{"compound": "amorphous oxide of In and Ga in the atomic ratio 2:1", "system": "O atom (bonded to 2 In and 1 Ga; 2.63 Å from the defect) at an O vacancy holding one H (charge +1; as H on metal; the missing O was bonded to 2 In and 2 Ga; nearest metals In at 1.9 Å, Ga at 2.0 Å, In at 2.1 Å, Ga at 2.9 Å and Ga at 3.6 Å)", "method": "LAK on r2SCAN geometries", "remark": "such values missed their lab check; a learned potential made the glass; includes a lasting rearrangement of the glass", "quadrupole coupling C_Q of ¹⁷O [MHz]": 4.69}
{"compound": "amorphous oxide of Ga and Zn in the atomic ratio 1:1", "system": "O atom (bonded to 1 Ga and 3 Zn; 3.04 Å from the defect) at an O vacancy (charge 0; the missing O was bonded to 2 Ga and 1 Zn; nearest metals Ga at 1.5 Å, Ga at 1.7 Å, Zn at 2.5 Å, Ga at 3.5 Å and Ga at 3.8 Å)", "method": "r2SCAN", "remark": "such values missed their lab check; a learned potential made the glass", "quadrupole coupling C_Q of ¹⁷O [MHz]": 2.17, "field-gradient asymmetry η": 0.35}
{"compound": "amorphous oxide of In and Ga in the atomic ratio 1:5", "system": "O atom (neighbours Ga at 1.84 Å (which has 4 O), Ga at 1.89 Å (4 O), Ga at 2.24 Å (5 O); 3.41 Å from the defect) at an O vacancy holding one H (charge +1; as H on metal; the missing O was bonded to 3 Ga; nearest metals Ga at 1.8 Å, Ga at 2.0 Å, Ga at 2.1 Å, Ga at 3.1 Å and Ga at 3.6 Å)", "method": "r2SCAN", "remark": "such values missed their lab check; a learned potential made the glass", "quadrupole coupling C_Q of ¹⁷O [MHz]": 5.56, "field-gradient asymmetry η": 0.85}
{"compound": "amorphous Ga-Zn oxide (Ga:Zn = 5:1)", "system": "O atom (neighbours Ga at 1.84 Å (which has 4 O), Ga at 1.95 Å (4 O), Ga at 2.09 Å (4 O); 1.99 Å from the defect) at an O vacancy (charge +2; the missing O was bonded to 3 Ga; nearest metals Ga at 1.7 Å, Ga at 2.4 Å, Ga at 2.7 Å, Ga at 2.9 Å and Ga at 3.2 Å)", "method": "HSE06 on r2SCAN geometries", "remark": "such values missed their lab check; a learned potential made the glass", "quadrupole coupling C_Q of ¹⁷O [MHz]": 6.71, "field-gradient asymmetry η": 0.55}
{"compound": "amorphous oxide of Ga and Zn in the atomic ratio 1:5", "system": "O atom (bonded to 1 Ga and 3 Zn; to 1 Ga and 2 Zn without the defect; 3.87 Å from the defect) at an O vacancy (charge 0; the missing O was bonded to 1 Ga and 3 Zn; nearest metals Ga at 1.6 Å, Zn at 1.7 Å, Zn at 2.6 Å, Zn at 2.8 Å and Ga at 3.2 Å)", "method": "LAK on r2SCAN geometries", "remark": "such values missed their lab check; a learned potential made the glass", "quadrupole coupling C_Q of ¹⁷O [MHz]": 4.22}
{"compound": "amorphous InGaZnO_x (In/Ga/Zn molar ratio 1/2/1)", "system": "O atom (bonded to 1 In, 1 Ga and 1 Zn; 3.37 Å from the defect) at interstitial H (charge -1; as a hydroxyl; nearest metals Ga at 2.3 Å, Ga at 2.3 Å, Zn at 2.8 Å, Zn at 3.0 Å and In at 3.0 Å)", "method": "LAK on r2SCAN geometries", "remark": "such values missed their lab check; a learned potential made the glass; metals trap two of the electrons, and in HSE06 such forms are almost never as stable as charge +1; includes a lasting rearrangement of the glass", "quadrupole coupling C_Q of ¹⁷O [MHz]": 5.14}
{"compound": "In2O3 in the amorphous state", "system": "O atom (bonded to 3 In; 3.51 Å from the defect) at an O vacancy (charge 0; the missing O was bonded to 4 In; nearest metals In at 1.7 Å, In at 2.2 Å, In at 2.3 Å, In at 2.6 Å and In at 3.8 Å)", "method": "r2SCAN", "remark": "such values missed their lab check; a learned potential made the glass; it may ionize in a larger cell; includes a lasting rearrangement of the glass", "quadrupole coupling C_Q of ¹⁷O [MHz]": 2.85, "field-gradient asymmetry η": 0.85}
{"compound": "amorphous Ga2O3", "system": "O atom (bonded to 3 Ga at 1.86 to 1.95 Å) (the higher in coupling of 2 such), defect-free, quenched sample 6", "method": "LAK on r2SCAN geometries", "remark": "such values missed their lab check; a learned potential made the glass", "quadrupole coupling C_Q of ¹⁷O [MHz]": 5.75}
{"compound": "amorphous In-Zn oxide (In:Zn = 2:1)", "system": "O atom (bonded to 3 In at 2.08 to 2.18 Å), defect-free, quenched sample 8", "method": "LAK on r2SCAN geometries", "remark": "such values missed their lab check; a learned potential made the glass", "quadrupole coupling C_Q of ¹⁷O [MHz]": 2.83}
{"compound": "amorphous oxide of In and Zn in the atomic ratio 1:3", "system": "O atom (bonded to 2 In and 2 Zn; 3.00 Å from the defect) at an O vacancy holding one H (charge -1; as H on metal; the missing O was bonded to 1 In and 3 Zn; nearest metals Zn at 1.3 Å, In at 2.0 Å, Zn at 2.1 Å, Zn at 2.3 Å and Zn at 3.1 Å)", "method": "LAK on r2SCAN geometries", "remark": "such values missed their lab check; a learned potential made the glass; it may ionize in a larger cell; metals trap two of the electrons, and in HSE06 such forms are almost never as stable as charge +1", "quadrupole coupling C_Q of ¹⁷O [MHz]": 3.75}
{"compound": "amorphous InGaZnO_x (In/Ga/Zn molar ratio 3/2/1)", "system": "O atom (bonded to 1 In, 1 Ga and 1 Zn; 3.00 Å from the defect) at interstitial H (charge -1; as a hydroxyl; nearest metals Ga at 2.5 Å, Ga at 2.6 Å, Ga at 2.6 Å, In at 2.8 Å and In at 2.8 Å)", "method": "LAK on r2SCAN geometries", "remark": "such values missed their lab check; a learned potential made the glass; it may ionize in a larger cell; metals trap two of the electrons, and in HSE06 such forms are almost never as stable as charge +1; includes a lasting rearrangement of the glass", "quadrupole coupling C_Q of ¹⁷O [MHz]": 6.15}
{"compound": "amorphous InGaZnO_x (In/Ga/Zn molar ratio 2/1/3)", "system": "O atom (bonded to 4 In; 3.23 Å from the defect) at an O vacancy (charge +2; the missing O was bonded to 3 In and 1 Ga; nearest metals In at 2.2 Å, In at 2.3 Å, In at 2.5 Å, Ga at 2.6 Å and Ga at 3.1 Å)", "method": "LAK on r2SCAN geometries", "remark": "such values missed their lab check; a learned potential made the glass; the sign means little, as η is near 1", "quadrupole coupling C_Q of ¹⁷O [MHz]": 2.78}
{"compound": "amorphous oxide of Ga and Zn in the atomic ratio 1:2", "system": "O atom (bonded to 1 Ga and 3 Zn at 1.88 to 2.09 Å), melt-quench model no. 6, without defects", "method": "LAK on r2SCAN geometries", "remark": "such values missed their lab check; a learned potential made the glass", "quadrupole coupling C_Q of ¹⁷O [MHz]": 1.53}
{"compound": "amorphous oxide of In and Ga in the atomic ratio 1:2", "system": "O atom (bonded to 2 In and 1 Ga at 1.84 to 2.13 Å) (the higher in coupling of 2 such), melt-quench model no. 8, without defects", "method": "LAK on r2SCAN geometries", "remark": "such values missed their lab check; a learned potential made the glass", "quadrupole coupling C_Q of ¹⁷O [MHz]": 5.63}
{"compound": "amorphous InGaZnO_x (In/Ga/Zn molar ratio 1/3/2)", "system": "O atom (bonded to 3 Ga at 1.85 to 1.89 Å), melt-quench model no. 6, without defects", "method": "LAK on r2SCAN geometries", "remark": "such values missed their lab check; a learned potential made the glass", "quadrupole coupling C_Q of ¹⁷O [MHz]": 5.62}
{"compound": "reduced-density amorphous InGaZnO4 (ρ = 4.75 g cm⁻³)", "system": "O atom (of a hydroxyl; neighbours Zn at 1.98 Å (which has 4 O), Zn at 2.10 Å (3 O), In at 2.44 Å (5 O); H at 0.976 Å; 0.98 Å from the defect) at two interstitial H from a split H2 (charge 0; as one H on metal and a hydroxyl; the metals nearest to either H are In at 1.7 Å, Zn at 2.4 Å, Zn at 2.4 Å, In at 2.8 Å and Zn at 3.4 Å)", "method": "r2SCAN", "remark": "such values missed their lab check; a learned potential made the glass; the structure isn't a minimum in HSE06", "quadrupole coupling C_Q of ¹⁷O [MHz]": -5.73, "field-gradient asymmetry η": 0.35}
{"compound": "amorphous InGaZnO_x (In/Ga/Zn molar ratio 3/1/1)", "system": "O atom (bonded to 1 In, 1 Ga and 1 Zn; 1.82 Å from the defect) at interstitial H (charge +1; as a hydroxyl; nearest metals In at 2.4 Å, Zn at 2.6 Å, In at 2.6 Å, In at 2.9 Å and Ga at 3.0 Å)", "method": "r2SCAN", "remark": "such values missed their lab check; a learned potential made the glass", "quadrupole coupling C_Q of ¹⁷O [MHz]": 4.08, "field-gradient asymmetry η": 0.45}
{"compound": "amorphous oxide of In and Ga in the atomic ratio 3:1", "system": "O atom (bonded to 3 In and 1 Ga; 3.33 Å from the defect) at an O vacancy holding one H (charge -1; as H on metal; the missing O was bonded to 4 In; nearest metals In at 2.0 Å, In at 2.3 Å, In at 2.3 Å, In at 2.3 Å and In at 3.6 Å)", "method": "r2SCAN", "remark": "such values missed their lab check; a learned potential made the glass; it may ionize in a larger cell; metals trap two of the electrons, and in HSE06 such forms are almost never as stable as charge +1", "quadrupole coupling C_Q of ¹⁷O [MHz]": -1.79, "field-gradient asymmetry η": 0.83}
{"compound": "amorphous Ga-Zn oxide (Ga:Zn = 2:1)", "system": "O atom (bonded to 2 Ga and 1 Zn; 3.82 Å from the defect) at an O vacancy holding two H (charge +2; as one H on metal and a hydroxyl; the missing O was bonded to 2 Ga and 1 Zn; nearest metals Ga at 1.7 Å, Zn at 2.0 Å, Ga at 2.5 Å, Zn at 2.9 Å and Ga at 3.1 Å)", "method": "LAK on r2SCAN geometries", "remark": "such values missed their lab check; a learned potential made the glass; includes a lasting rearrangement of the glass", "quadrupole coupling C_Q of ¹⁷O [MHz]": 3.24}
{"compound": "amorphous oxide of In and Zn in the atomic ratio 1:2", "system": "O atom (bonded to 1 In and 3 Zn; 2.79 Å from the defect) at an O vacancy (charge +2; the missing O was bonded to 1 In and 3 Zn; nearest metals Zn at 1.6 Å, Zn at 2.2 Å, Zn at 2.2 Å, In at 3.2 Å and In at 3.3 Å)", "method": "r2SCAN", "remark": "such values missed their lab check; a learned potential made the glass; includes a lasting rearrangement of the glass", "quadrupole coupling C_Q of ¹⁷O [MHz]": -2.43, "field-gradient asymmetry η": 0.46}
{"compound": "amorphous In-Ga-Zn oxide (In:Ga:Zn = 2:3:1)", "system": "O atom (of a hydroxyl; neighbours Ga at 1.90 Å (which has 4 O), In at 2.24 Å (6 O), In at 2.57 Å (4 O); H at 0.989 Å; 0.99 Å from the defect) at interstitial H (charge -1; as a hydroxyl; nearest metals Ga at 2.4 Å, Ga at 2.8 Å, Zn at 2.8 Å, In at 2.9 Å and In at 3.1 Å)", "method": "HSE06 on r2SCAN geometries", "remark": "such values missed their lab check; a learned potential made the glass; it may ionize in a larger cell; metals trap two of the electrons, and in HSE06 such forms are almost never as stable as charge +1; includes a lasting rearrangement of the glass", "quadrupole coupling C_Q of ¹⁷O [MHz]": 5.76, "field-gradient asymmetry η": 0.73}
{"compound": "amorphous InGaZnO_x (In/Ga/Zn molar ratio 2/1/2)", "system": "O atom (bonded to 3 In and 1 Zn at 1.99 to 2.26 Å), melt-quench model no. 6, without defects", "method": "r2SCAN with semicore states", "remark": "such values missed their lab check; a learned potential made the glass", "quadrupole coupling C_Q of ¹⁷O [MHz]": -2.42}
{"compound": "amorphous InGaZnO_x (In/Ga/Zn molar ratio 1/4/1)", "system": "O atom (bonded to 1 In, 1 Ga and 1 Zn; 2.63 Å from the defect) at interstitial H (charge -1; as H on metal; nearest metals In at 1.9 Å, Ga at 1.9 Å, Zn at 2.6 Å, Ga at 2.8 Å and Zn at 3.1 Å)", "method": "LAK on r2SCAN geometries", "remark": "such values missed their lab check; a learned potential made the glass; usually not the lowest form at this charge; includes a lasting rearrangement of the glass", "quadrupole coupling C_Q of ¹⁷O [MHz]": 3.24}
{"compound": "amorphous In-Zn oxide (In:Zn = 1:1)", "system": "O atom (bonded to 1 In and 3 Zn; 2.56 Å from the defect) at an O vacancy with one H 2.3 Å away (charge -1; as H on metal; the missing O was bonded to 1 In and 3 Zn; the metals nearest to the vacant site are In at 1.5 Å, Zn at 1.7 Å, Zn at 1.9 Å, Zn at 2.4 Å and Zn at 3.4 Å)", "method": "LAK on r2SCAN geometries", "remark": "such values missed their lab check; a learned potential made the glass; it may ionize in a larger cell; metals trap two of the electrons, and in HSE06 such forms are almost never as stable as charge +1", "quadrupole coupling C_Q of ¹⁷O [MHz]": -1.39}
{"compound": "amorphous oxide of In and Zn in the atomic ratio 1:5", "system": "O atom (bonded to 5 Zn; 2.87 Å from the defect) at an O vacancy (charge +2; the missing O was bonded to 2 In and 2 Zn; nearest metals In at 2.2 Å, Zn at 2.2 Å, In at 2.4 Å, Zn at 2.5 Å and Zn at 3.2 Å)", "method": "HSE06 on r2SCAN geometries", "remark": "such values missed their lab check; a learned potential made the glass; the structure isn't a minimum in HSE06; the sign means little, as η is near 1", "quadrupole coupling C_Q of ¹⁷O [MHz]": -1.97}
{"compound": "amorphous InGaZnO_x (In/Ga/Zn molar ratio 4/1/1)", "system": "O atom (bonded to 3 In and 1 Zn; 2.89 Å from the defect) at interstitial H (charge -1; as a hydroxyl; nearest metals In at 2.6 Å, In at 2.7 Å, In at 2.8 Å, Zn at 3.2 Å and In at 3.2 Å)", "method": "r2SCAN", "remark": "such values missed their lab check; a learned potential made the glass; it may ionize in a larger cell; metals trap two of the electrons, and in HSE06 such forms are almost never as stable as charge +1", "quadrupole coupling C_Q of ¹⁷O [MHz]": -2.55, "field-gradient asymmetry η": 0.83}